According to r²SCAN+rVV10, monoclinic Tl₃Pb₂PaS₆ (space group C2/m, no. 12) has a protactinium 6d occupation number per atom of 2.8, a protactinium 5f occupation number per atom of 1.7, a Pa 5f-band center vs. VBM (occupied states) of -1.11 eV, a sulfur 3p occupation number per atom of 4.5 and a S 3p-band center vs. VBM (occupied states) of -1.87 eV.
According to r2SCAN, tetragonal Sr₂Ag₃AuSn₄ (space group P-4m2, no. 115) has a volume of 25 Å3/atom.
At the r2SCAN level, monoclinic Ca₃Mg₇Ag₄ (space group C2/m, no. 12) shows a shear modulus G of 13.6 GPa, a modulus of elasticity of 36.9 GPa, a transverse contraction ratio of 0.36, a mass density of 3.60 g/cc, a bulk modulus under hydrostatic loading of 41.8 GPa and a universal anisotropy of 4.6.
According to r2SCAN, Pd5AgZn6 (space group Cmmm) has a Pd 4d projected DOS at the Fermi level (states/eV per Pd atom) of 0.12, an Ag 4d projected DOS at the Fermi level (states/eV per Ag atom) of 0.043 and a Zn 3d projected DOS at the Fermi level (states/eV per Zn atom) of 0.006.